First-principles data

LC-ωPBE-D3(BJ)/SMD//B3LYP-D4 predicts that the aqueous cleavage of the Si-N bond of Si(NH2)2(OH)-NHSiH3 (a cluster model of silicon nitride) by H3PO4 (3 further explicit waters, etchant at 1 mol/L, a second alternative to the lowest path found, associative path) (remark: this method missed its lab check; ωB97M-V's Si-N barriers are far below those from measured etch rates) has a Gibbs free energy barrier at 25 °C (largest rise from the reactants or any preceding minimum) of 55.9 kJ/mol. optB86b-vdW predicts that an antiparallel bilayer of GaSe-type AlSe on GaSe in AbbA CbbC stacking (site order bottom to top, uppercase = anion, coherently strained layers) (remark: not checked against measurements; sensitive to the choice of valence shells) has a stacking energy relative to AbbA BaaB of -0.99 meV per unit cell and an interlayer spacing d (between the facing atomic planes) of 3.230 Å. ωB97M-V/SMD//B3LYP-D4 predicts that the first transition state in the aqueous cleavage of the Si-O bond of Si(GeH3)3-OH (a cluster model of SiGe) by HF with H3O⁺ (3 further explicit waters, etchant at 1 mol/L, its parts already together, associative path; at this point: Si-F forms and H transfer) has a Si-O Wiberg bond order (bond to the leaving group) of 0.50, an IAO net charge q(Si) of the central atom of 0.54 e, an IAO atomic charge on the departing O atom of -0.72 e and a forming-bond Si–F Wiberg index of 0.16. DFT (PBEsol) gives AlN in the wurtzite structure with 25% Mg and 25% Zr cation substitution and with doped and dopant-free cation planes alternating along c (no applied stress or strain, modeled with an Al24Mg12Zr12N48 cell) a longitudinal acoustic velocity along c (open circuit) of 7.51 km s⁻¹. DFT (r2SCAN) predicts that a Pt dopant on a Be site in bromellite (BeO) (remark: this charge state isn't settled) has a platinum Bader net charge at a total defect charge of +2 of 1.46 e and a platinum Bader net charge at a total defect charge of 0 of 0.82 e. HSE06 on r²SCAN geometries gives B-substituted diamond (Fd-3m, B/(B+C) = 0.781%, B content 1.4×10²¹ cm⁻³) (periodic dopants in charge state q = 0, undoped lattice parameters from r2SCAN, w/o SOC) (remark: not checked against measurements) an EV − EF (undoped host with the same number of holes in jellium) of 0.357 eV. r²SCAN on r²SCAN+rVV10 geometries predicts that a free-standing (100) film of 6 cation layers cut from antipolar orthorhombic (Pbca) Hf0.5Zr0.5O2 (indexed on a 10.0 × 5.2 × 5.1 Å cell, Hf and Zr in alternate planes, with 3 H2O taken up on each face per 27 Å² cell) (remark: not checked against measurements; some molecules are loosely bound and turn easily; sensitive to the arrangement of H) has a vacuum-level difference ΔE_vac between the two sides (absolute value) of 0.00 eV. r²SCAN+rVV10 predicts that the band of the skeletal bend at C bonded to three C and N (mixed with the motion of the slab's own bonds; the lower in wavenumber of 2 such; 3 modes per cell) at the reacting site after the step Si-H* + Mo(NtBu)2(NMe2)2 → Si-Mo(NtBu)2(NMe2)* + HNMe2 on H/Si(100)-(2×1) at 1 ML coverage (one H on each dimerized Si) (cell area 1.2 nm²) (remark: the product may have lower forms) has a harmonic vibrational frequency of the band's lowest mode of 362 1/cm and a position of the band's highest-lying mode in the harmonic approximation of 379 1/cm. r²SCAN ΔSCF predicts that an O atom (neighbours Ga at 1.87 Å (which has 4 O), Ga at 1.89 Å (4 O), Ga at 1.91 Å (4 O)) in amorphous gallium-zinc oxide (5:1 Ga:Zn) (defect-free, melt-quenched sample 6) (remark: not checked against measurements; a learned potential made the glass) has an O 1s core-level binding energy shift relative to the O average in the defect-free film of 0.83 eV. hybrid DFT (HSE06) gives interstitial H near the interface of Hf0.5Zr0.5O2/SiO2 on Si(001) (0.7 Å into the amorphous SiO2 from interface 2, the first interface of SiO2 with Hf0.5Zr0.5O2, bonded to 1 O at charge +1, bonded to 1 Hf at charge -1) (remark: one site in one model; the H stays a proton, with its electrons on the stack's own atoms; this method missed its lab check) a one third of the trace of the 29Si hyperfine tensor A, atom with the most spin, charge state 0 of -783.6 MHz. transition-state theory on HSE06-D3(BJ)//r²SCAN+rVV10 gives the reaction O-Si(SiCl3)Cl2* + tBuOH → O-Si(SiCl3)Cl(OtBu)* + HCl (co-reactant's ligand exchange; following O-H* + Si2Cl6 → O-Si(SiCl3)Cl2* + HCl; the grafted Si is bonded to one O of the surface; SiCl3 = trichlorosilyl) on α-cristobalite SiO2(101) at a hydroxyl coverage of 4.9 nm⁻² (one OH per silanol Si) (1.63 nm² supercell) (remark: r2SCAN+rVV10 missed its lab check on barriers; a higher saddle may lie on the way) a log10 of the rate constant (s⁻¹) for reaction from the adsorbed state at 100 °C of 2.8, a log10 of the rate constant (s⁻¹) for reaction from the adsorbed state at 200 °C of 4.8, a log10 of the rate constant (s⁻¹) for reaction from the adsorbed state at 300 °C of 6.1 and a log10 of the rate constant (s⁻¹) for reaction from the adsorbed state at 400 °C of 7.1. DFT (r2SCAN) gives a Mn dopant on an Al site in monoclinic ScAl7N8 (#8) (alloy with ordered site occupancy, 2a crystallographic site with 4 adjacent nitrogen atoms, 1.91 Å away on average) a manganese Bader net charge at a total defect charge of +2 of 1.69 e, a manganese Bader net charge at a total defect charge of +1 of 1.62 e, a manganese Bader net charge at a total defect charge of 0 of 1.50 e and a manganese Bader net charge at a total defect charge of -1 of 1.27 e. HSE06-D3(BJ)//r²SCAN+rVV10 gives the etch step (*N)2(*NH)SiF + HF(g) + H2O(g) → (*N)(*NH)SiF2 + *NH + H2O(g) (HF breaking the Si-N back bond (to *N), with H2O as the proton's relay) on β-Si3N4(0001) surface with 6.0 NH2 and 6.0 NH groups per nm² (1.50 nm² surface cell) (remark: r2SCAN+rVV10 missed its lab check on barriers; a barrierless path may exist; a better way to the gas may need less; a higher saddle may lie on the way; the saddle covers only a later part of the step) an overall barrier including desorption (largest rise from any state to a later one) of 1.52 eV. harmonic transition-state theory on rev-vdW-DF2 gives the step 1,3-cyclohexadiene* → cyclo[CH2CHCHCHCHCH]* + H* on Mo(110) bearing a precoverage of 3.6 PF3 per nm² (1.12 nm² cell, chd: 1,3-cyclohexadiene) (remark: this method missed its lab check on clean surfaces' barriers; may be too fast, as any rise to the separated fragments isn't counted) a log₁₀ of the forward rate constant kf (s⁻¹) at 200 °C of 12.2, a log₁₀ of the forward rate constant kf (s⁻¹) at 300 °C of 12.5 and a log₁₀ of the forward rate constant kf (s⁻¹) at 400 °C of 12.7. PBE0-D3(BJ)/SMD//B3LYP-D4 gives the aqueous cleavage of the Si-O bond of Si(OH)3-OAs(OH)2 (a cluster model of arsenic-doped oxide) by HF with HCl (reactants plus 3 explicit H2O, preformed etchant complex conc. 1 M, associative mechanism) (remark: this method missed its lab check) a Gibbs energy ΔG of the post-reactive complex relative to the reactants at infinite separation (25 °C) of -15.6 kJ/mol. ωB97M-V/C-PCM//B3LYP-D4 predicts that Si-Si oxidation in the Si(OH)3-SiH2F silicon cluster model by H2O2(aq) (microsolvated by 3 additional H2O, c(etchant) = 1 mol/L, oxidation in multiple steps) (remark: this method missed its lab check) has a ΔG(separated reactants → reactant complex) at 25 °C of 9.3 kJ/mol, a free energy of the intermediate before bond cleavage with respect to the isolated reactants at 25 °C of 45.8 kJ/mol, a Gibbs energy of the second transition state relative to the separated reactants (2 Si-O bonds form, Si-Si breaks, O-O breaks and H transfer, 25 °C) of 66.4 kJ/mol and a Gibbs energy ΔG of the post-reactive complex relative to the reactants at infinite separation (25 °C) of -573.0 kJ/mol. hybrid DFT (HSE06) gives O on N's site next to a vacancy of N in BN (F-43m) (charge +1, spin 1/2, about Cs symmetry, nucleus: B with 3 N at 1.54 to 1.61 Å and 1 B at 1.93 Å, 1.93 Å from the atom with the most spin) (remark: this charge is never the stable one; in a test radical the isotropic part was over 25% off the all-electron value) a boron-11 hyperfine tensor eigenvalue closest to zero of 74.7 MHz, a principal ¹¹B hyperfine coupling constant with the second-largest absolute value of 78.0 MHz, a largest-magnitude principal value of the ¹¹B hyperfine tensor of 121 MHz and a core-polarization contribution to the ¹¹B isotropic hyperfine coupling constant of -16.0 MHz. RPBE on r²SCAN geometries predicts that Zr_i in amorphous Mo2C (starting positions at the largest voids, after relaxation, mean over sites) (remark: not checked against measurements; a learned potential made the glass) has a solution energy with bulk zirconium as the reference state of 0.20 eV. hybrid DFT (HSE06) predicts that an O atom (bonded to 1 Al at 1.73 Å, 1 Zn at 1.94 Å and 1 In at 2.06 Å; 2.8 Å from the defect's centre; 0.2 Å into the amorphous In3GaZn2O8 from the interface) at an O vacancy with added H (charge +1; 0.8 Å into the amorphous In3GaZn2O8 from the interface) in a stack of amorphous In3GaZn2O8 capped with amorphous Al2O3 (remark: one small model of the interface) has a net charge on O from ground-state IAO population analysis of -0.99 e. DD-PBE0 on HSE06 geometries gives S on C's site next to S on C's site in C (Fd-3m) (charge -1, spin 1/2, about Cs symmetry, nucleus: C with 3 C at 1.50 to 1.52 Å and 1 S at 1.78 Å, 1.78 Å from the atom with the most spin, mean of 2 alike) an isotropic ¹³C hyperfine coupling constant of 20.2 MHz, a ¹³C anisotropic hyperfine parameter b (A∥ = a + 2b) of 3.56 MHz and a local spin population from Voronoi analysis of 0.037 electrons. PBEsol ΔSCF on r²SCAN+rVV10 geometries gives a surface O atom (bonded to H and 2 Zr, and to Hf of the adsorbate; 0.2 Å above the adsorbate-free surface's top heavy atom) beside the adsorbed product of the step O-Hf(C5H5)(NMe2)2* + H2O → O-Hf(C5H5)(NMe2)(OH)* + HNMe2 (earlier: HfCp(NMe2)3 binds at O-H and loses NMe2 as HNMe2) on (001)-oriented monoclinic ZrO2 after surface hydroxylation (7.5 × 10¹⁴ OH/cm² in bridging sites) (adsorbate coverage of 0.93 per nm²) (remark: its lab check passed, but had no case like this; the product may have lower forms) an O 1s BE (vs. E_vac of the adsorbate-free surface, one-point calibration to experiment) of 537.24 eV and a ΔBE(O 1s) vs. the substrate peak of 2.10 eV. HSE06 on r²SCAN geometries predicts that an O atom (bonded to 1 Ga and 3 Zn; 3.65 Å from the defect) at interstitial H (charge +1; as a hydroxyl; nearest metals Zn at 2.5 Å, Zn at 2.6 Å, Zn at 2.6 Å, Zn at 2.7 Å and Zn at 2.7 Å) in amorphous gallium-zinc oxide (1:5 Ga:Zn) (remark: such values missed their lab check; a learned potential made the glass; includes a lasting rearrangement of the glass) has an electric quadrupole coupling constant C_Q of the O-17 nucleus of 3.20 MHz. LAK on r²SCAN geometries gives an O atom (bonded to 4 Zn; 2.98 Å from the defect) at an O vacancy holding one H (charge +1; as H on metal; the missing O was bonded to 1 Ga and 3 Zn; nearest metals Ga at 1.9 Å, Zn at 2.1 Å, Zn at 2.7 Å, Ga at 2.8 Å and Zn at 3.1 Å) in amorphous gallium-zinc oxide (1:1 Ga:Zn) (remark: such values missed their lab check; a learned potential made the glass) an electric quadrupole coupling constant C_Q of the O-17 nucleus of 2.28 MHz. rev-vdW-DF2 gives the band of the antisymmetric Si-Cl stretch of Cl bonded to Si (2 modes per cell) at the reacting site after the step O-H* + O-Si(SiCl3)Cl2* → (O)2Si(SiCl3)Cl* + HCl (earlier: Si2Cl6 binds at O-H and loses Cl as HCl; SiCl3 = trichlorosilyl) on a-InGaZnO4 (6.9 OH/nm²) (cell area 1.2 nm²) (remark: not checked against measurements; one small patch, and a learned potential made the glass; the product may have lower forms) an out-of-plane IR intensity per cell of 48 km/mol. r²SCAN+rVV10 gives the band of the Pt-O stretch of O bonded to Pt and Ru (mixed with the symmetric Pt-O stretch of O bonded to three Pt; 2 modes per cell) at the reacting site after the step RuO4 → RuO3* + O* on clean Pt(111) (cell area 1.1 nm²) (remark: such values missed their lab check in r2SCAN+rVV10; the product may have lower forms) a harmonic band position averaged over modes with intensities as weights of 454 1/cm. PBEsol (partly with r²SCAN force constants) + T-matrix predicts that an interstitial B atom in 4H-SiC (4H structure, net charge +3) (remark: not checked against measurements; the defect's scattering is probably a little low; a charged defect's resonance can depend on the cell's size; from a small supercell, whose images affect the defect strongly) has a minimum resonant phonon-scattering frequency, sharp or broad, from the phase shifts δ(ω) of 11 THz. DFT (r2SCAN) predicts that Ag(S) Σ11 (113)/[1-10] symmetric tilt grain boundary, fcc Ag host with S at the boundary (Ag substitutional site, 1.4 Å off the boundary plane, 1 solute/0.70 nm²) (remark: this method missed its lab check) has an E_seg relative to a substitutional site in bulk Ag (negative if bound) of -0.09 eV. HISS predicts that interstitial H near the SiO2/GaN(1-100) interface (within amorphous SiO2, 0.1 Å off interface 1, attached to 1 N in charge state q = +1, to 1 N in charge state q = -1) (remark: one site in one model; shallow levels aren't counted; the H stays a proton, with its electrons on the stack's own atoms; its depth differs with its charge) has a stable charge state at the VBM of GaN of 1 e and a stable charge state at the CBM of GaN of -1 e. DD-r²SCAN gives a vacancy on the Sc sublattice next to a N dopant on an O site in C-type Sc2O3 (ground-state structure at each charge state q) (remark: not checked against measurements) a lowest principal value of the force dipole tensor at defect charge q = +2, Fermi level at the top of the valence band (positive when it dilates the crystal) of 1.3 eV, a P2 (principal elastic dipole components ordered P1 ≤ P2 ≤ P3, positive = expansive), q = +2, EF = E_VBM of 5.1 eV and a most positive principal value of the elastic dipole tensor for charge state +2, Fermi level pinned at the VBM (positive for an expansive defect) of 7.0 eV. DFT (PBEsol) predicts that tetragonal W5Si3 (#140) (W5Si3-type crystal, [1-11] shear loading on (110), cell otherwise free to relax) (remark: the same calculation in r2SCAN missed its lab check; the crystal gives way abruptly) has an ideal shear strength (ISS) taken as the first peak in true stress of 18.6 GPa. r²SCAN+rVV10 predicts that the band of the skeletal bend at N bonded to Al, two C and Hf (mixed with the rock of CH3 bonded to N; the higher in wavenumber of 2 such; one mode per cell) at the reacting site after the step Hf(NMe2)4 → Hf(NMe2)3* + NMe2* on clean Al(111) (cell area 1.1 nm²) (remark: the product may have lower forms) has a relative contribution of the named vibration to the band of 41 %. DFT (r2SCAN) gives an In atom (bonded to 5 O; to 6 O without the defect; 2.55 Å from the defect) at an O vacancy holding two H (charge +2; as one H on metal and a hydroxyl; the missing O was bonded to 4 In; nearest metals In at 2.1 Å, In at 2.3 Å, In at 2.3 Å, In at 2.6 Å and Ga at 3.5 Å) in amorphous In-Ga-Zn-O (In:Ga:Zn = 3:1:2) (remark: not checked against measurements; a learned potential made the glass; without the cell's charged background, about 0.2 eV higher per unit of positive charge; with the core hole its sign may differ) an In 1s BE shift (initial state only) vs. mean In BE of the defect-free film of 0.26 eV and a change in the atom's initial-state In 1s binding energy on introducing the defect of 0.25 eV.